Computed values

We ran optB86b-vdW on single-layer GaS stacked on polar single-layer CuInP$_{2}$S$_{6}$ (√3×√3/1×1 supercell, twist angle 30°, polar layer strained to match, its polarization pointing toward GaS, which is on its Cu side) (remark: not checked against measurements) and found that its E$_{b}$ is 20.52 meV Å⁻², its d$_{int}$ (distance between the layers' facing atomic planes) is 3.120 angstrom and its change in electrostatic potential from the vacuum below to the vacuum above is 0.487 V. When a 4-layer stack of InSe in AbbA BccB AbbA BaaB stacking (registry given bottom first, anions in caps) is calculated with r2SCAN+rVV10 (remark: not checked against measurements), the interlayer binding energy E$_{b}$ per interface is 14.87 meV Å⁻², the electrostatic potential jump from the vacuum below to the vacuum above is -1.0 mV and the out-of-plane dipole moment per unit area P_2D (positive upward) is -0.009 pC/m. When the AbBcA BaCcB → AbBcA CbAaC sliding pathway of bilayer α-In$_{2}$Se$_{3}$ with its four-coordinate sides on the outside (under -1% biaxial strain, stacking listed bottom to top, anions in uppercase) is calculated with LDA (remark: not checked against measurements; a layer's own planes slip at some shifts, so it may keep its form only by symmetry; the LDA lacks long-range dispersion), the E$_{b}$ is 11.28 meV Å⁻². We ran LDA on a 5-layer stack of H-MoTe2 in AbA CaC AbA CaC AbA stacking (registry given bottom first, anions in caps) (remark: not checked against measurements; the LDA lacks long-range dispersion) and found that its interlayer binding energy E$_{b}$ per interface is 13.60 meV Å⁻². When a 5-layer stack of WSe2 in AbA BcB CaC AcA CaC stacking (registry given bottom first, anions in caps) is calculated with LDA (remark: not checked against measurements; the LDA lacks long-range dispersion), the interlayer binding energy E$_{b}$ per interface is 12.94 meV Å⁻². When a parallel-oriented MoSe$_{2}$ bilayer during a lateral shift of its top layer from AbA BcB to AbA CaC stacking (under -4% biaxial strain, stacking listed bottom to top, anions in uppercase) is calculated with LDA (remark: not checked against measurements; the LDA lacks long-range dispersion), the E$_{b}$ is 12.20 meV Å⁻². We ran optB86b-vdW on a parallel-aligned van der Waals bilayer of PtS$_{2}$ atop GaS undergoing the AbbA BcA to AbbA CaB sliding transition (stacking listed bottom to top, anions in uppercase, layers strained to a common in-plane lattice constant) (remark: not checked against measurements; sensitive to the choice of valence shells) and found that its interlayer binding energy (in AbbA BcA stacking) is 20.78 meV/Å², its sliding barrier (out of AbbA BcA stacking) is 19.25 meV per unit cell, its sliding barrier per area (out of AbbA BcA stacking) is 1.746 meV/Å², its sliding barrier (out of AbbA CaB stacking) is 15.68 meV per unit cell and its peak interlayer shear stress (out of AbbA BcA stacking) is 426 MPa. We ran r2SCAN+rVV10 on few-layer GaSe (3 layers, stacking order AbbA-BccB-CaaC) (registry given bottom first, anions in caps) (remark: not checked against measurements) and found that its interlayer binding energy E$_{b}$ per interface is 14.96 meV Å⁻², its electrostatic potential jump from the vacuum below to the vacuum above is -34.7 mV and its out-of-plane dipole moment per unit area P_2D (positive upward) is -0.307 pC/m. We ran rev-vdW-DF2 on a bilayer of MoSSe (S-Mo-Se from the bottom) sliding from AbA BcB to AbA CaC stacking (registry given bottom first, anions in caps) (remark: not checked against measurements; sensitive to the choice of valence shells) and found that its interlayer binding energy (in AbA BcB stacking) is 23.10 meV/Å², its sliding barrier (out of AbA BcB stacking) is 20.95 meV per unit cell, its sliding barrier per area (out of AbA BcB stacking) is 2.322 meV/Å², its E$_{barrier}$ for sliding from AbA CaC is 12.83 meV per unit cell and its peak interlayer shear stress (out of AbA BcB stacking) is 597 MPa. We ran LDA on a bilayer of α-In2Se3-type Ga2Se3 (fourfold side down) on α-In2Se3-type Ga2Se3 (fourfold side up) sliding from AcBbA BcCaB to AcBbA CaAbC stacking (registry given bottom first, anions in caps) (remark: not checked against measurements; the LDA lacks long-range dispersion) and found that its E$_{b}$ is 9.12 meV Å⁻². We ran r2SCAN+rVV10 on a 7-layer stack of BN in Ab Bc Ca Ab Bc Ca Ab stacking (registry given bottom first, anions in caps) (remark: not checked against measurements) and found that its interlayer binding energy E$_{b}$ per interface is 21.80 meV Å⁻². We ran r2SCAN+rVV10 on a 4-layer WS$_{2}$ van der Waals homostructure in AbA-CaC-AcA-CaC registry (registry given bottom first, anions in caps) (remark: not checked against measurements) and found that its interlayer binding energy E$_{b}$ per interface is 22.48 meV Å⁻², its electrostatic potential jump from the vacuum below to the vacuum above is 54.3 mV and its out-of-plane dipole moment per unit area P_2D (positive upward) is 0.481 pC/m. When a bilayer of WSSe (Se-W-S from the bottom) on WSSe (S-W-Se from the bottom) sliding from AbA BaB to AbA CbC stacking (registry given bottom first, anions in caps) is calculated with LDA (remark: not checked against measurements; the LDA lacks long-range dispersion), the interlayer binding energy for AbA BaB stacking is 13.51 meV Å⁻². When a bilayer of GaSe-type Ga2SSe (Se-Ga-Ga-S from the bottom) on H-MoTe2 sliding from AbA BccB to AbA CaaC stacking (sites lettered from the bottom, anions in capitals, strained to a common lattice) is calculated with optB86b-vdW (remark: not checked against measurements; sensitive to the choice of valence shells), the interlayer binding energy (in AbA BccB stacking) is 21.82 meV/Å², the sliding barrier (out of AbA BccB stacking) is 19.74 meV per unit cell, the sliding barrier per area (out of AbA BccB stacking) is 1.762 meV/Å², the sliding barrier (out of AbA CaaC stacking) is 11.25 meV per unit cell and the peak interlayer shear stress (out of AbA BccB stacking) is 397 MPa. We ran r2SCAN+rVV10 on a 3-layer stack of MoSi2N4 in AbBcBbA BcCaCcB CaAbAaC stacking (registry given bottom first, anions in caps) (remark: not checked against measurements) and found that its interlayer binding energy E$_{b}$ per interface is 26.75 meV Å⁻², its electrostatic potential jump from the vacuum below to the vacuum above is 260.9 mV and its out-of-plane dipole moment per unit area P_2D (positive upward) is 2.310 pC/m. We ran rev-vdW-DF2 on single-layer WS$_{2}$ stacked on polar single-layer CuBiP$_{2}$S$_{6}$ (cells: 2×2 on 1×1, polar layer: strained to match, dipole toward WS$_{2}$, Cu side at the interface) (remark: not checked against measurements) and found that its E$_{b}$ is 17.88 meV Å⁻², its d$_{int}$ (distance between the layers' facing atomic planes) is 3.230 angstrom and its change in electrostatic potential from the vacuum below to the vacuum above is 0.220 V.